Simulation summary

one O2 molecule on free-standing graphene with a divacancy / rev-vdW-DF2 on r²SCAN+rVV10 geometries (remark: r2SCAN+rVV10 missed its lab check on the few such cases measured; bonds of the sheet break open; one such state, which may not be the lowest) / dissociative chemisorption energy relative to the free gas molecule -7.78 eV